Ca2LaZn6 (P6/mmm)
functional: r2SCAN
lightness in the CIE L*a*b* color space: 87
redness (a*): 3
b*: 4
chroma in the CIE L*a*b* colour space: 6